Calculated properties

Task: estimate the GGA-PBEsol result for BaSrNiSbO6 (F-43m) (remark: doubtful: the cell and its end members may not have kept one structure).
Answer: energy relative to the composition-weighted average of Ba2NiSbO6 and Sr2NiSbO6 in their Fm-3m forms 6.178 meV per atom